rhombohedral bismuth telluride, vanadium atom occupying a bismuth lattice site / DD-RSH-CAM (remark: this charge state isn't settled) / distance between V and its nearest neighbor Te in the -1 charge state: 2.94 Å / magnitude of the V displacement from its lattice site for defect charge -1: 0.22 Å
H-terminated Si(100)-(2×1) (initially one H per dimer atom) with 1.7 H atoms per nm² replaced by I, recoil ejection of SiI from the surface, whole SiI group kicked along the outward surface normal, 3 Si–Si bonds to the surface, group's Si atom 2.28 Å below the topmost atom, 1.18 nm² cell, 0 K / r²SCAN+rVV10 on r²SCAN geometries (remark: the same calculation in r2SCAN missed its lab check on differences between elements' cohesive energies) / unrelaxed binding energy of SiI (cost of removal as a neutral unit, all atoms fixed): 6.70 eV
Ge(111), with one H on each top Ge atom, etch step Cl2(g) → Cl (on a further Ge) + Cl (on a further Ge), with the surface's Ge-Ge and Ge-Ge parted, and Ge-H formed (the first reaction of Cl2 near the Ge-Ge back bond of (*Ge)GeCl3; once the site has reacted with 2 HCl), 1.25 nm² cell / r²SCAN+rVV10 / zero-point contribution to the activation barrier measured from the adsorbed reactant: -0.02 eV / ZPE correction to E_TS (referenced to the separated reactants): -0.01 eV / vibrational zero-point correction to ΔE_ads of the unreacted molecule: 0.01 eV / change in zero-point energy from the separated reactants to the product: 0.01 eV
vanadium on Ti's site in free-standing monolayer TiS3 / hybrid DFT (HSE06) (remark: a hybrid suits the metal reservoir poorly; not checked against measurements) / formation energy when neutral (from bcc V and hcp Ti): 1.15 eV
gaseous FeBr(CO)4, name: bromotetracarbonyliron / G0W0@ωB97X-D3(BJ)//ωB97X-D3(BJ) (remark: not checked against measurements) / binding energy of the occupied level numbered 19 from the HOMO, degenerate sets counted once: 17.6 eV / binding energy of the occupied level numbered 20 from the HOMO, degenerate sets counted once: 19.7 eV / binding energy of the occupied level numbered 21 from the HOMO, degenerate sets counted once: 20.2 eV / binding energy of the occupied level numbered 22 from the HOMO, degenerate sets counted once: 22.8 eV / binding energy of the occupied level numbered 23 from the HOMO, degenerate sets counted once: 35.8 eV
RuSi (Pm-3m), Pt on Ru's site, rich limits set by the pure elements or spontaneous vacancies, ignoring other compounds / PBEsol on r²SCAN geometries (remark: not checked against measurements; may not be converged with the cell's size) / Pt impurity formation energy in the Ru-rich limit, referenced to bulk Pt: 0.74 eV / Pt impurity formation energy in the Si-rich limit, referenced to bulk Pt: -0.18 eV
cubic calcium fluoride, defect pair of a sodium atom occupying a calcium lattice site and a fluorine vacancy defect, charge 0, atom: Ca with 7 F at 2.27 to 2.33 Å, 2.5 Å from the defect / DFT (r2SCAN) / net Bader charge on Ca in the ground state: 1.68 e / Δq_Bader(Ca) relative to the pristine bulk: -0.01 e
GaAlSb2 (P-4m2), interstitial Ag, an ordered alloy / hybrid DFT (HSE06) (remark: a lower state may be missing; this method missed its lab check) / max. stable charge state q: 1 e
a-InGaZnO₄ (6.9 OH/nm²), band of the O-H stretch of OH bonded to Ga and Mo (one mode per cell) at the reacting site before the step O-H* + O-MoO2Cl* → (O)2MoO2* + HCl (earlier: MoO2Cl2 binds at O-H and loses Cl as HCl), supercell cross-section 1.2 nm² / rev-vdW-DF2 (remark: such values missed their lab check in r2SCAN+rVV10; one small patch, and a learned potential made the glass) / ω_harm: 3673 cm^-1
bare (111)-oriented platinum surface, ordered monolayer of the sulfonic acid C10H5F17O3S (R-SO3H → RSO3* + ½ H2, R = 1H,1H,2H,2H-perfluorodecyl), Γ = 2.5 molecules nm⁻², 1/cell / BEEF-vdW on rev-vdW-DF2 geometries (remark: not checked against measurements) / grafting energy per molecule from the vapour onto the ungrafted surface (favourable when negative): -0.83 eV / WF of the uncoated surface: 5.92 eV
H-elimination step SiHN(C(CH₃)(NCH₃))(CH₃)(ad) → SiN(C(CH₃)(NCH₃))(CH₃)(ad) + H(ad) on the Co/Si termination of CoSi₂(110) / optB88-vdW//rev-vdW-DF2 (remark: the same calculation in rev-vdW-DF2 missed its lab check) / E_a from the adsorbed reactant: 0.85 eV
gaseous ZrC17H34O6 in the saturated vapor over solid Zr2(C8H13O3)2(OiPr)6 (C8H13O3 has SMILES CC([O-])=CC(=O)OC(C)(C)C), molecular solid, P-1, 2 f.u. per primitive cell / r²SCAN+rVV10//rev-vdW-DF2 (remark: the same calculation in rev-vdW-DF2 missed its lab check on differences between like compounds; melting and decomposition are ignored; a very soft mode may overstate the entropy and pressure) / mol. frac. at temp. where VP is 1 Torr: 0.57
2H-MoTe2 (P63/mmc) with Ta on 4.17% of the Mo sites (5.4×10²⁰ cm⁻³), bulk layered crystal, periodic array of neutral dopants, at the undoped r2SCAN+rVV10 lattice, no spin-orbit coupling / r²SCAN on r²SCAN+rVV10 geometries (remark: not checked against measurements; the sampled k-points may miss some valleys) / hole Fermi energy measured down from the top of the valence band: 0.115 eV / depth of E_F below the CB edge: 0.976 eV
fluorine-passivated wurtzite ZnO(10-10) with 11.9 fluorine atoms per nm², ligand transfer F* + Al(CH3)2(OCH3) → OCH3* + AlF(CH3)2, which hands OCH3 to a top Zn atom (originally bonded to 4 F and 1 O), 1.34 nm^2 surface supercell / rev-vdW-DF2//r²SCAN+rVV10 (remark: not checked against measurements; the surface is metastable, as it has a lower form) / adsorption energy before reaction (negative if bound): -2.07 eV
second transition state in the aqueous oxidation of the Si-C bond of Si(OH)2F-CH3 (a cluster model of a low-k organosilicate) by HO2⁻, 3 further explicit waters, etchant at 1 mol/L, multistep oxidation; at this point: C-O forms, Si-C breaks, O-O breaks and H transfer / B3LYP-D4/C-PCM / Si–C distance to the leaving group: 2.102 Å / modulus of the imaginary frequency ω_i: 555 cm^-1
HfZrO₄ (HZO) (P-1, #2), potassium in an interstitial position, ordered alloy / DD-RSH-CAM / distance between K and its nearest neighbor O in the +1 charge state: 2.22 Å / distance between K and its nearest neighbor O in the 0 charge state: 2.23 Å